DFT results

Formula & Symmetry & Functional & Volume [Å³/atom] \\
\hline
AgGaO$_{8}$Te$_{2}$ & C2/m & DFT-PBEsol & 14.7 \\
Al$_{2}$CuSeTe$_{3}$ & P1 & DFT-HSE06 & 28.0 \\